Computed values

Task: estimate the rev-vdW-DF2 result for the reaction cyclo[C(CHC)CH(O)CHCCCH]* → cyclo[C(CH)CH(O)CHCCCH]* + C* on Ru(10-11).
Answer: d(C–C) at the saddle point for the bond being cleaved 1.77 Å, magnitude of the imaginary frequency at the transition state in the rigid-slab approximation 240 1/cm, net Bader charge of the adsorbate at the transition state -1.98 e and ZPE correction to the forward barrier -0.06 eV